With ωB97M-V//ωB97X-D3(BJ), we obtain for the gas-phase ion-pair formation e⁻ + RhCp(CO)(PMe3) → Rh(CO)(PMe3)⁺ + Cp⁻ + e⁻ (remark: not checked against measurements) a thermochemical threshold energy at 0 K of 7.99 eV. With CCSD(T) with measured sublimation enthalpies and rev-vdW-DF2's formation energy of the solid, we obtain for the reaction 2 Ru(Me-amd)2(CO)2(g) + 9 SiH2Cl2(g) → Ru2Si3(s) + 6 SiHCl3(g) + 4 CH3NCCH2(g) + 4 HCN(g) + 4 CO(g) + 12 H2(g) (Me-amd: N,N'-dimethylacetamidinate) a reaction enthalpy at 298 K of 10.07 eV. Calculations on an unsupported 2.9-nm-thick nanosheet with (110) faces, made of cubic Mo (space group Im3̄m) (thickness: 13 atomic layers, top-side adsorbate: ordered N at 7.1 atoms/nm², temperature: 300 K, transport direction: [001]) with RPBE on rescaled r2SCAN geometries (remark: not checked against measurements) yield a ballistic conductance per width (Fermi level shifted by -0.2 eV) of 35.5 G₀/nm, a ballistic conductance per width (Fermi level shifted by -0.1 eV) of 35.1 G₀/nm, a ballistic conductance per width (Fermi level shifted by +0.1 eV) of 33.6 G₀/nm and a ballistic conductance per width (Fermi level shifted by +0.2 eV) of 37.9 G₀/nm. With r²SCAN, we obtain for W substituted at the Ta position in non-crystalline Ta₃₆Si₁₄N₅₀ (site-averaged) (remark: not checked against measurements; a learned potential made the glass; only 1 site gave a value) a substitution energy (against bulk W and bulk Ta) of 1.08 eV. Calculations on the gas-phase dissociative ionization e⁻ + InH(OH)2 → In(OH)2⁺ + H + 2 e⁻ with PBE0-D3(BJ)//ωB97X-D3(BJ) (remark: not checked against measurements) yield a thermochemical threshold energy at 0 K of 10.46 eV. Calculations on an oxygen vacancy defect (Vac_{O}) in A-La₂O₃ (charge +1, spin 1/2, on the O site with 6 La at a mean 2.73 Å, about D3d symmetry, nucleus: O with 6 La at 2.69 to 2.76 Å, 5.11 Å from the atom with the most spin, mean of 2 alike) with PBEsol on HSE06 geometries yield an isotropic ¹⁷O hyperfine coupling a of -0.80 MHz, an axial ¹⁷O hyperfine coupling b (A∥ = a + 2b) of -0.08 MHz, a quadrupole coupling eQVzz/h of ¹⁷O of 0.48 MHz and a net spin on the atom (in its Voronoi cell) of 0.000 electrons. Calculations on wurtzite-structure AlN with an overall cation-site In fraction of 16.7% and the dopants filling adjacent cation layers along c in turn (Al₄₀In₈N₄₈ cell at its equilibrium lattice parameters) with HSE06 (remark: this method missed its lab check) yield a calculated band gap (counting any defect levels) of 3.56 eV. Calculations on the gas-phase reaction Te(tBu)2 → TeH(tBu) + Me2C=CH2 with CCSD(T)//PBE0-D3(BJ) (remark: not checked against measurements) yield a reaction enthalpy at 298 K of 77.1 kJ/mol. Calculations on a single W adatom on Ru(10-10) with transition-state theory on r2SCAN+rVV10 with PBEsol's prefactor (remark: this method missed its lab check on barriers; the slab's magnetism may be an artefact) yield a rate per path of hopping in the easiest direction (25 °C) of 5500 s⁻¹, a rate per path of hopping in the easiest direction (100 °C) of 320000 s⁻¹, a rate per path of hopping in the easiest direction (250 °C) of 3.2e+07 s⁻¹ and a rate per path of hopping in the easiest direction (400 °C) of 4.1e+08 s⁻¹. With optB88-vdW//rev-vdW-DF2, we obtain for the Ir(cyclo[CCHCHCHCH])(CH₂CHCHCH₂) surface species on (211)-oriented iridium (remark: the same calculation in rev-vdW-DF2 missed its lab check) a formation energy (against Ir(s), CH4(g) and H2(g)) of 6.03 eV. With r2SCAN + a Boltzmann size-effect model, we obtain for B2 RuSc (space group Pm3̄m) (monocrystalline with (110) top facet, current flow in the plane of that facet and normal to [001], zero surface specularity) (remark: not checked against measurements; its bulk resistivity comes from a calculation that missed its lab check) a square-wire resistivity at 295 K (5 nm wide) of 21.3 μΩ cm, a square-wire resistivity at 295 K (10 nm wide) of 14.0 μΩ cm and a square-wire resistivity at 295 K (20 nm wide) of 10.2 μΩ cm. Calculations on an isolated pair of neutral Br and Hg atoms (lowest electronic state found, relative to the separate atoms) with scalar-relativistic r2SCAN (remark: not checked against measurements) yield an interaction energy (0.35 Å apart) of 9579.7 eV, an interaction energy (0.4 Å apart) of 6612.9 eV, an interaction energy (0.45 Å apart) of 4666.4 eV, an interaction energy (0.5 Å apart) of 3320.8 eV, an interaction energy (0.6 Å apart) of 1772.1 eV and an interaction energy (0.7 Å apart) of 1025.6 eV. Calculations on a neutral titanium vacancy defect (Vac_{Ti}) in cubic TiRu (space group Pm3̄m) (μ_Ti taken from the elemental phase) with r²SCAN (remark: not checked against measurements) yield a defect formation energy of 3.86 eV. Calculations on the model's 2 Si atoms bonded to two Si, one H and one O in the Si in a stack of Al-incorporated HfO₂/SiO₂ on Si(001) with PBEsol on HSE06 geometries (remark: atoms' shifts narrowly missed their lab check; one small model of the interface; the frozen core made Si's shifts 12% too large in test molecules) yield a mean initial-state Si 2p binding-energy shift (relative to the mean line inside the Si) of 0.30 eV, a lowest initial-state Si 2p binding-energy shift (relative to the mean line inside the Si) of 0.17 eV and a highest initial-state Si 2p binding-energy shift (relative to the mean line inside the Si) of 0.44 eV. With r²SCAN, we obtain for Ge-doped antipolar orthorhombic Pbca ZrO₂ with 6.25% of the cation sites occupied by Ge (in-plane cell vectors of the polar phase's (111) plane scaled by 0% biaxial strain, own orientation of lowest energy, one special quasi-random Zr₃₀Ge₂O₆₄ cell) (remark: not checked against measurements) a calculated band gap (counting any defect levels) of 3.77 eV. With PBE0-D3(BJ), we obtain for gaseous InMe2(SH) a In-C distance (centre to ligand) of 2.147 Å, a In-S distance (centre to ligand) of 2.414 Å, an intrinsic atomic orbital charge on the central In of 0.91 e and a Bader charge on the central In of 1.24 e. With PBE0-D3(BJ)//ωB97X-D3(BJ), we obtain for the gas-phase dissociation MoCpMe(CO)3 → MoCp(CO)3 + CH3 (remark: not checked against measurements) a bond dissociation energy at 0 K of 1.86 eV. With CCSD(T)//ωB97X-D3(BJ), we obtain for gaseous AlMeBr2 (name: dibromo(methyl)aluminium) (remark: not checked against measurements) an adiabatic electron affinity of 0.99 eV and an anion vertical detachment energy of 2.08 eV. With RPBE on rescaled r2SCAN geometries, we obtain for the Al_Cu-C_i pair in cubic Cu (space group Fm3̄m) (108-atom host supercell) (remark: not checked against measurements; may not be converged with the k-mesh) a binding energy (of the most stable configuration found, positive if they attract) of 0.024 eV. With scalar-relativistic ωB97M-V, we obtain for the lithium–neon neutral-atom pair in isolation (lowest state found, head-on (180° c.m. scattering), c.m. energies) (remark: not checked against measurements) a distance of closest approach (at 1000 eV) of 0.1731 Å and a distance of closest approach (at 3000 eV) of 0.0871 Å. With r2SCAN+rVV10, we obtain for calcium-doped ZnO, hexagonal BN-like polymorph with planarity enforced, 50% cation-site doping (fully relaxed, single Zn₂₄Ca₂₄O₄₈ SQS) (remark: not checked against measurements) an energy relative to the wurtzite phase of 21.3 meV per formula unit. With r2SCAN on HSE06 geometries, we obtain for a cobalt interstitial (Coᵢ) in monoclinic HfO₂ (charge +2, spin 1/2, about Ci symmetry, nucleus: O with 1 Co at 1.89 Å and 3 Hf at 2.15 to 2.22 Å, 1.89 Å from the atom with the most spin, mean of 2 alike) (remark: in a test radical the isotropic part was over 25% off the all-electron value) an isotropic ¹⁷O hyperfine coupling a of 1.51 MHz and an axial ¹⁷O hyperfine coupling b (A∥ = a + 2b) of 3.30 MHz. With HSE06, we obtain for P on Cd's site in wurtzite CdS (space group P63mc) (remark: this charge state isn't settled) a distance from the P atom to its nearest neighbour, S (charge +3) of 2.08 Å, a displacement of the P atom from the lattice site (charge +3) of 0.01 Å, a distance from the P atom to its nearest neighbour, S (charge +1) of 2.17 Å and a displacement of the P atom from the lattice site (charge +1) of 0.08 Å. Calculations on a Ga atom (bonded to 1 O at 2.12 Å and 3 As at 2.42 to 2.57 Å; 1.0 Å into the In0.5Ga0.5As from the interface) in a stack of Al₂O₃/In₀.₅Ga₀.₅As(110) with HSE06 (remark: one small model of the interface; the alloy is an ordered stand-in) yield an intrinsic-atomic-orbital (IAO) charge of Ga (ground state) of 0.31 e.